First-principles data

Within RPBE, magnesium at the coincidence-lattice interface of molybdenum (110) with the nitrogen-terminated (111) face of TiN (solute coverage 1 atom per 0.98 nm², 14:13 coincidence cell, 0.8° rotation, TiN strained 0.2% and -2.7%) (remark: the same calculation in r2SCAN missed its lab check; an idealized interface, with no sites tried inside the TiN; the fracture surfaces are metastable) is found to have a Rice-Wang change in work of separation per solute atom, solute on the Mo fracture surface (negative if embrittling) of -0.76 eV.
Within PBEsol, Mo replacing Si at the (113) twin boundary in C54-phase TiSi2 (A = 0.72 nm² per solute, unit cell set with c > b > a) (remark: not checked against measurements; the fracture surfaces are metastable; may depend strongly on the coverage) is found to have a ΔW_sep per solute atom (Rice-Wang), solute at the most stable site of either fracture surface, negative for embrittlement of 0.90 eV.
Zr at the Σ3 (111)[1-10] symmetric tilt grain boundary in fcc Al (one solute atom per 0.83 nm²) was studied in r2SCAN (remark: only its sign was checked against measurements; may depend on the cell's size), where its ΔW_sep per solute atom (Rice-Wang), solute at the most stable site of either fracture surface, negative for embrittlement equals 0.11 eV and its areal change in separation energy caused by the solute, for the most favorable site on either fracture surface equals 0.02 J/m2.
Within r2SCAN, C at the coincidence boundary between Rh (111) and TiN (001) (solute coverage 1 atom per 1.00 nm², 16:11 coincidence cell, 4.3° rotation, TiN strained 2.4% and -0.8%) (remark: this method missed its lab check; an idealized interface, with no sites tried inside the TiN; the host has moments that may be an artifact) is found to have a Rice-Wang change in work of separation per solute atom, solute on the Rh fracture surface (negative if embrittling) of -0.12 eV and a change in work of separation per unit area (solute on the Rh fracture surface) of -0.02 J/m2.
Zn_Cu at the θ-CuAl2(001)/TiN(001) CSL interface with Al termination of the θ-CuAl2 (solute coverage 1 atom per 0.72 nm², 1:4 coincidence cell, 0° rotation, TiN strained 0.3% and 0.3%) was studied in RPBE (remark: the same calculation in r2SCAN missed its lab check; an idealized interface, with no sites tried inside the TiN), where its ΔW_sep per solute atom (Rice-Wang), solute on the CuAl2 fracture surface, negative for embrittlement equals -0.21 eV.
Within RPBE, interfacial Mo at coincident Ru(0001)/TaN(0001) (WC type, N-terminated) (solute coverage 1 atom per 1.01 nm², 16:13 coincidence cell, 13.9° rotation, TaN strained 2.2% and 2.2%) (remark: the same calculation in r2SCAN missed its lab check; an idealized interface, with no sites tried inside the TaN; the fracture surfaces are metastable) is found to have a Rice-Wang change in work of separation per solute atom, solute on the Ru fracture surface (negative if embrittling) of 0.40 eV.
Within r2SCAN, interstitial F at the (112)[1-10] symmetric tilt grain boundary in C11b WSi2 (one solute atom per 0.82 nm²) (remark: not checked against measurements; on the faces it's nearly two separate defects) is found to have a Rice-Wang ΔW_sep per solute, no solute migration to a better surface site after cleavage (< 0 embrittling) of -3.24 eV, a change in work of separation per area, solute retained at the site exposed by cleavage of -0.63 J/m2 and a ΔE_seg,FS of an interstitial solute from bulk WSi2, no solute repositioning after cleavage (negative if bound) of -6.50 eV.
Within PBEsol, Zr at the Σ11 (332)[1-10] symmetric tilt grain boundary of fcc Cu (1 solute atom per 1.20 nm²) (remark: only its sign in r2SCAN was checked against measurements) is found to have a ΔW_sep per solute atom (Rice-Wang), solute at the most stable site of either fracture surface, negative for embrittlement of 0.38 eV.
Within PBEsol, Sb-for-Si substitutional defect at the coincidence heterointerface between C54 TiSi2(001) and Ti-terminated TiN(111) (a single solute atom per 1.38 nm², 7:19 in-plane cell ratio, misoriented by 4.2°, TiN strained -3.1%/-3.6%, shortest axis taken as a and longest as c) (remark: the same calculation in r2SCAN missed its lab check; an idealized interface, with no sites tried inside the TiN; the host has moments that may be an artifact; the interface was relaxed in a higher electronic state; the conductor would break within itself first) is found to have a ΔW_sep per solute atom (Rice-Wang), solute on the TiSi2 fracture surface, negative for embrittlement of -0.84 eV.
Cr at the bcc Mo Σ17 (530)[001] symmetric tilt grain boundary (1 solute atom per 0.87 nm²) was studied in RPBE (remark: only its sign in r2SCAN was checked against measurements), where its Rice-Wang ΔW_sep per solute, no solute migration to a better surface site after cleavage (< 0 embrittling) equals 0.29 eV.
Within r2SCAN, interfacial La in the Cu(111)/N-TiN(111) coincidence interface (N-terminated TiN) (solute coverage 1 atom per 0.66 nm², 4:3 coincidence cell, 30° rotation, TiN strained -2.4% and -2.4%) (remark: this method missed its lab check; an idealized interface, with no sites tried inside the TiN; may depend strongly on the coverage; the two sides sheared, so it depends on the coverage) is found to have a ΔW_sep per solute atom (Rice-Wang), solute on the TiN fracture surface, negative for embrittlement of -5.50 eV and a segregation-induced change in W_sep per unit area (solute staying on the TiN fracture surface) of -1.33 J/m2.
Within PBEsol, Mo at the Rh(111)/N-terminated wurtzite AlN(000-1) coincidence interface (solute coverage 1 atom per 0.75 nm², 4:3 coincidence cell, 30° rotation, AlN strained -0.1% and -0.1%) (remark: the same calculation in r2SCAN missed its lab check; an idealized interface, with no sites tried inside the AlN; includes a transfer of charge that parted faces wouldn't have) is found to have a ΔW_sep per solute atom (Rice-Wang), solute on the AlN fracture surface, negative for embrittlement of -1.43 eV.